Task: estimate the HSE06 ΔSCF on r2SCAN+rVV10 geometries result for a Cl atom (in Cl2Hf; bonded to Hf; one of 2 alike) of the adsorbed product of the step O-H* + O-HfCl3* → (O)2HfCl2* + HCl (earlier: HfCl4 binds at O-H and loses Cl as HCl) on α-cristobalite SiO2(101) with 4.9 Q³ silanols/nm² (coverage 0.61 × 10¹⁴ cm⁻²) (remark: its lab check passed, but had no case like this; the product may have lower forms).
Answer: Cl 2p3/2 XPS peak position on a binding-energy scale zeroed at the adsorbate-free surface's vacuum level and calibrated with one measured line 205.19 eV

Q: What does r2SCAN ΔSCF on r2SCAN+rVV10 geometries give for a Cl atom (bonded to In) of intact adsorbed InCl3 on Ru(0001) slab with an ordered (2×2) overlayer of O adatoms in threefold hcp positions (¼ monolayer) (coverage 0.99 × 10¹⁴ cm⁻²) (remark: its lab check passed, but had no case like this; partly dissociated, with a bond stretched by over 18%; at best metastable, as a reacted form is lower)?
A: The Cl 2p3/2 binding energy (referenced to the Fermi level, calibrated to one measured line) is 197.85 eV.

Q: What does HSE06 ΔSCF on r2SCAN+rVV10 geometries give for a Cl atom (bonded to Al of the surface) of reacted SnCl4 (split into Cl3Sn (on Al and O) and Cl (on Al)) on clean (0001)-oriented α-Al2O3 surface (coverage 0.73 × 10¹⁴ cm⁻²) (remark: its lab check passed, but had no case like this; other products may be lower)?
A: The Cl 2p3/2 XPS peak position on a binding-energy scale zeroed at the adsorbate-free surface's vacuum level and calibrated with one measured line is 202.96 eV.